Task: estimate the transition-state theory on r2SCAN+rVV10 result for NH3 adsorbed on a full inhibitor layer of (dimethylamino)trimethylsilane (bound by SiMe3(NMe2) + H* → SiC3H9* + C2H7N; 0.7 per nm²) on methylated a-SiO2 (SiOCH model) with 2.8 Si-CH3 and 1.4 OH per nm² (A = 1.45 nm², P = 10 Pa) (remark: this method missed its lab check on layers' densities and losses; one patch of a glass that a learned potential made; the slab may have a lower form).
Answer: log10 of the equilibrium fractional coverage by the intact molecule, ignoring reactions (250 °C) -6.9